compound	symmetry	system	method	V/N [Å3/atom]
Sr₂Ag₂PSb	P6̄m2, #187	P = 1.5 GPa	r²SCAN	25.3
Bi₈Te₃	R3̄m, #166	-	rev-vdW-DF2	35.3
Ga6AlAs6Sb	R3m	-3% biaxial strain in the (11-20) plane	r²SCAN	22.6
CdZnS₂	P3m1, #156	-	r²SCAN	22.5
PbMn₄Se₂Te₃	I4̄m2, #119	-	PBEsol	30.0
LaTiAgN	Cmcm, #63	-	SevenNet-l3i5 (machine-learned potential)	18.6
Ba₂Sc₂O₅	P4/mmm, #123	P = 6 GPa	HSE06	14.9
MnCo₄Ga₃	Pmmm, #47	biaxial ε∥ = +1.6%, (100) plane	PET-OMat-S (machine-learned potential)	12.0